When the gas-phase dissociation Co(allyl)(CO) → Co(CO) + allyl is calculated with r2SCAN-D4//ωB97X-D3(BJ) (remark: not checked against measurements), the bond dissociation energy at 0 K is 2.69 eV.
When the reaction (O)2HfCl2* + H2O → (O)2HfCl(OH)* + HCl (co-reactant's ligand exchange; following O-H* + HfCl4 → O-HfCl3* + HCl and then O-H* + O-HfCl3* → (O)2HfCl2* + HCl; the grafted Hf is bonded to two O of the surface) on monoclinic HfO2(-111) with hydroxyl coverages of 2.3 OH/nm² (terminal) and 2.3 OH/nm² (bridging) (A = 1.31 nm² per surface cell) is calculated with HSE06-D3(BJ)//r2SCAN+rVV10 (remark: r2SCAN+rVV10 missed its lab check on barriers; a higher saddle may lie on the way; the products lie above the transition state; the reference surface relaxed to a lower form; the saddle covers only part of the step), the activation barrier (from the adsorbed state) is 1.43 eV, the transition-state energy (relative to the separated reactants) is -0.07 eV and the overall barrier (largest rise from any state to a later one, desorption included) is 2.02 eV.
We ran RPBE + defect scattering theory on a vacancy on the Ni sublattice in Ni5Al3 (Cmmm) (2a Ni sublattice, a axis shorter than b axis) (remark: not checked against measurements) and found that its residual resistivity in the dilute limit (averaged over directions) is 12.3 μΩ cm per at.%.
When SiMe3(NMe2) adsorbed on amorphous Al2O3 with 7.2 F per nm² (adsorbed without dissociation, 0.90/nm²) is calculated with RPBE-D3//r2SCAN+rVV10 (remark: not checked against measurements; one small patch, and a learned potential made the glass; the surface is metastable, as it has a lower form; a bond of the surface opens), the adsorption energy (negative if bound) is -1.83 eV.
When an O atom (of a hydroxyl; neighbours Zn at 2.02 Å (which has 4 O), In at 2.13 Å (5 O), In at 2.38 Å (5 O); H at 0.970 Å; 0.97 Å from the defect) at interstitial H (charge +1; as a hydroxyl; nearest metals Zn at 2.5 Å, In at 2.5 Å, Zn at 2.7 Å, In at 2.8 Å and Ga at 3.5 Å) in amorphous In-Ga-Zn oxide (In:Ga:Zn = 3:1:2) is calculated with r2SCAN ΔSCF (remark: a learned potential made the glass; includes a lasting rearrangement of the glass; without the cell's charged background, about 0.2 eV higher per unit of positive charge), the core-level O 1s binding-energy shift (relative to its element's mean in the defect-free film) is 2.06 eV.
We ran vdW-DF2 on PH3/RuAl(110), clean surface (adsorbed without dissociation, 1.00/nm²) (remark: at best metastable, as a reacted form is lower in r2SCAN+rVV10) and found that its shortest bond from adsorbate P to surface Ru is 2.37 Å.
When V_O with added N near the a-Al2O3/a-InGa3Zn2O8 interface (a-InGa3Zn2O8 side of interface 1, d = 0.3 Å) is calculated with HSE06 (remark: one site in one model; this method missed its lab check), the isotropic N-14 hyperfine coupling of the atom with the most spin (charge state +2) is 29.1 MHz.
When a Pca2_1 ZrO2 (111) slab in vacuum (3 cation layers) (polar c axis, bare surfaces) is calculated with PBEsol on r2SCAN+rVV10 geometries (remark: not checked against measurements; includes the effect of the field from its faces' net charge), the excess energy per surface area (mean of both faces, relative to the crystal) is 1.232 J/m² and the energy relative to the bulk monoclinic (P21/c) phase is 638.9 meV per cation.
We ran r2SCAN+rVV10 on the reaction H* + H* → H2(g) (recombinative desorption; both atoms leave one Ge atom) with both atoms from the first of two neighbouring top atoms that aren't dimerised (GeH-H and GeH-H) on H-covered Ge(001)-2×1, strained by +1.5% in its plane (2.64 nm² cell) (remark: this method missed its lab check on barriers) and found that its activation barrier is 1.66 eV and its reverse barrier (from the adsorbed products) is 0.66 eV.
When Rh3/Rh(111) (most stable flat-lying geometry) is calculated with PBEsol, the shortest Rh-Rh distance within the cluster is 2.54 Å, the shortest distance to a surface Rh atom is 2.53 Å, the net Bader charge on the cluster is 0.05 e, the net Hirshfeld spin moment on the cluster is 1.5 μB and the adhesion energy against the free cluster frozen in this shape (positive if bound) is 9.21 eV.
We ran harmonic transition-state theory on RPBE//rev-vdW-DF2 on the reaction TaH3Cp2* → TaH3(Cp)* + (Cp)* on Si-terminated TaSi2(10-12) (remark: the surface itself rearranges; it probably has a faster way to split; DFT didn't follow the whole path) and found that its log10 of the backward rate constant in s⁻¹ (300 °C, per site at unit coverages) is -1.8.
When an In atom (bonded to 6 O; 3.89 Å from the defect) at interstitial H (charge -1; as a hydroxyl; nearest metals Zn at 2.5 Å, Ga at 2.5 Å, In at 2.7 Å, Ga at 2.8 Å and Ga at 2.8 Å) in amorphous In-Ga-Zn-O (In:Ga:Zn = 2:2:1) is calculated with HSE06 on r2SCAN geometries (remark: such values missed their lab check, which had only other elements; a learned potential made the glass; metals trap two of the electrons, and in HSE06 such forms are almost never as stable as charge +1), the quadrupole coupling C_Q of ¹¹⁵In is 158 MHz.
We ran r2SCAN on Ir at the Ga position in GaN (net magnetization 2 μB (q = 0), 3 μB (q = -1)) (remark: such values missed their lab check) and found that its emission width at 0 K (hole capture at charge -1) is 0.35 eV.
When an O atom (neighbours In at 2.06 Å (which has 6 O), In at 2.09 Å (5 O), In at 2.11 Å (6 O); 2.67 Å from the defect) at an O vacancy holding one H (charge -1; as H on metal; the missing O was bonded to 3 In; nearest metals In at 1.9 Å, In at 2.0 Å, In at 2.4 Å, In at 2.7 Å and Zn at 4.0 Å) in amorphous indium zinc oxide with an atomic In:Zn ratio of 5:1 is calculated with LAK on r2SCAN geometries (remark: such values missed their lab check; a learned potential made the glass; the structure isn't a minimum in HSE06; it may ionize in a larger cell; metals trap two of the electrons, and in HSE06 such forms are almost never as stable as charge +1), the quadrupole coupling C_Q of ¹⁷O is 3.47 MHz and the field-gradient asymmetry η is 0.64.
When the vacancy–Ge complex (V_O–Ge_La) in A-La2O3 (lowest-energy configuration for each charge state) is calculated with HSE06 (remark: not checked against measurements), the lowest principal value of the elastic dipole (positive if it expands the crystal) (charge +3, Fermi level at the valence band top) is -8.4 eV, the middle principal value of the elastic dipole (positive if it expands the crystal) (charge +3, Fermi level at the valence band top) is -2.9 eV and the highest principal value of the elastic dipole (positive if it expands the crystal) (charge +3, Fermi level at the valence band top) is 9.7 eV.
We ran r2SCAN on an O atom (bonded to 3 In; 3.97 Å from the defect) at interstitial H (charge +1; as a hydroxyl; nearest metals In at 2.7 Å, In at 2.7 Å, In at 2.7 Å, Ga at 3.0 Å and In at 3.3 Å) in amorphous indium gallium oxide with an atomic In:Ga ratio of 1:1 (remark: not checked against measurements; a learned potential made the glass; without the cell's charged background, about 0.2 eV higher per unit of positive charge; with the core hole its sign may differ) and found that its initial-state O 1s binding-energy shift (relative to its element's mean in the defect-free film) is -0.43 eV and its initial-state O 1s binding-energy shift (relative to the same atom without the defect) is -0.18 eV.
When the reaction CoCp(CO)2 → Co(C5H5)(CO)* + CO* (CoCp(CO)2 = dicarbonyl(cyclopentadienyl)cobalt) at a full inhibitor layer of bis(dimethylamino)dimethylsilane (bound by SiMe2(NMe2)2 → SiC6H17N2* + ½ H2; 1.9 per nm²) on Ru(0001) (clean surface) (1.57 nm² supercell, gas pressure 10 Pa) is calculated with transition-state theory on optB88-vdW//r2SCAN+rVV10 (remark: not checked against measurements; from a constrained structure, not a true saddle; the inhibitors move aside, over an unknown barrier; the rate leaves out the wait in a deeper state, so may be far too fast; the top may be a constrained point on the way into the layer; with estimated vibrations), the Arrhenius activation energy of the reaction from the adsorbed state (250 °C) is 0.36 eV, the log10 of the rate constant of the reaction from the adsorbed state in s⁻¹ (250 °C) is 8.6, the log10 of the reverse rate constant in s⁻¹ (250 °C) is -6.4 and the log10 of the reaction probability per collision (250 °C) is -3.4.
When B at an interstitial site in zinc blende SiGe (an ordered alloy, charge 0, spin 1/2, about Cs symmetry, nucleus: Si with 4 Ge at 2.32 to 2.41 Å, 2.32 Å from the atom with the most spin, mean of 2 alike) is calculated with PBEsol on HSE06 geometries (remark: this charge is never the stable one), the net spin on the atom (in its Voronoi cell) is 0.034 electrons.
When substitutional Cu on the Sn site in freestanding 1T-SnS2 monolayer is calculated with HSE06 (remark: such sites, shapes and spins missed their lab check), the distance from the Cu atom to its nearest neighbour, S (charge 0) is 2.34 Å, the Bader charge of the Cu atom (charge 0) is 0.75 e, the distance from the Cu atom to its nearest neighbour, S (charge -1) is 2.46 Å, the Bader charge of the Cu atom (charge -1) is 0.81 e, the net spin moment (charge -2) is 1 μB and the distance from the Cu atom to its nearest neighbour, S (charge -2) is 2.42 Å.
We ran ωB97M-V/SMD//B3LYP-D4 on the first transition state in the aqueous cleavage of the Si-N bond of Si(SiH3)(NH2)2-NHSiH3 (a cluster model of silicon-rich nitride) by HF (3 further explicit waters, etchant at 1 mol/L, associative path; at this point: Si-F forms) and found that its Si-N Wiberg bond order (bond to the leaving group) is 0.81, its intrinsic atomic orbital charge on the central Si is 1.37 e, its intrinsic atomic orbital charge on the leaving N is -1.17 e and its Si-F Wiberg bond order (forming bond) is 0.20.
When the gas-phase ion-pair formation e⁻ + BMe2(OMe) → BMe(OMe)⁺ + CH3⁻ + e⁻ is calculated with r2SCAN-D4//ωB97X-D3(BJ) (remark: not checked against measurements), the thermochemical threshold energy at 0 K is 10.02 eV.
We ran r2SCAN+rVV10 on Ca-doped m-HfO2 (space group P21/c), 3.12 cat.% Ca, with 1.56% compensating and 1.56% uncompensated vacancies on the O sites (stress-free, Hf31CaO62 SQS supercell, one configuration) (remark: not checked against measurements) and found that its energy relative to the polar Pca21 phase is -32.0 meV per formula unit.
When fcc gold(111) / fcc iridium(111) (stacking from bottom to top, 12:13 coincidence cell, strain ≤ 1.5%, close-packed rows rotated by 16° from one crystal to the next) is calculated with r2SCAN (remark: an idealized interface), the net Bader charge per area of the lower Au is -0.5 e/nm² and the net Bader charge per area of the upper Ir is 0.5 e/nm².
We ran r2SCAN on a Zn atom (bonded to 4 O; 3.95 Å from the defect) at an O vacancy holding one H (charge -1; as H on metal; the missing O was bonded to 3 Ga; nearest metals Ga at 1.5 Å, Ga at 1.6 Å, Ga at 2.1 Å, Ga at 2.7 Å and Ga at 3.4 Å) in amorphous In-Ga-Zn-O (In:Ga:Zn = 1:4:1) (remark: such values missed their lab check; a learned potential made the glass; metals trap two of the electrons, and in HSE06 such forms are almost never as stable as charge +1) and found that its quadrupole coupling C_Q of ⁶⁷Zn is 24.8 MHz and its field-gradient asymmetry η is 0.65.